Q: What does HSE06 on r²SCAN geometries give for an O atom (bonded to 1 Ga and 3 Zn; 3.79 Å from the defect) at an O vacancy holding one H (charge +1; as H on metal; the missing O was bonded to 1 Ga and 3 Zn; nearest metals Ga at 1.8 Å, Zn at 2.1 Å, Zn at 2.6 Å, Zn at 2.8 Å and Ga at 3.2 Å) in amorphous Ga-Zn oxide (Ga:Zn = 1:5) (remark: such values missed their lab check; a learned potential made the glass)?
A: The ¹⁷O quadrupole coupling constant (C_Q) is -3.18 MHz.

Q: What does LAK on r²SCAN geometries give for an O atom (bonded to 2 Ga and 1 Zn; 2.70 Å from the defect) at interstitial H (charge +1; as a hydroxyl; nearest metals Ga at 2.3 Å, Ga at 2.8 Å, Ga at 2.9 Å, Zn at 2.9 Å and Ga at 3.1 Å) in a-GaZnO (Ga:Zn = 5:1) (remark: such values missed their lab check; a learned potential made the glass)?
A: The ¹⁷O quadrupole coupling constant (C_Q) is 5.37 MHz.

Q: What does LAK on r²SCAN geometries give for an O atom (bonded to 3 In; 2.73 Å from the defect) at an O vacancy with one H 2.5 Å away (charge -1; as H on metal; the missing O was bonded to 4 In; the metals nearest to the vacant site are In at 1.6 Å, In at 1.9 Å, In at 2.4 Å, In at 2.6 Å and Zn at 3.6 Å) in a-InZnO (In:Zn = 2:1) (remark: such values missed their lab check; a learned potential made the glass; it may ionize in a larger cell; metals trap two of the electrons, and in HSE06 such forms are almost never as stable as charge +1)?
A: The ¹⁷O quadrupole coupling constant (C_Q) is 3.39 MHz.

Task: estimate the r²SCAN result for an O atom (bonded to 3 Ga at 1.86 to 1.88 Å) in amorphous In-Ga-Zn-O (In:Ga:Zn = 1:4:1) (defect-free, quenched sample 5) (remark: such values missed their lab check; a learned potential made the glass).
Answer: ¹⁷O quadrupole coupling constant (C_Q) 5.76 MHz and asymmetry parameter of the nuclear quadrupole interaction 0.17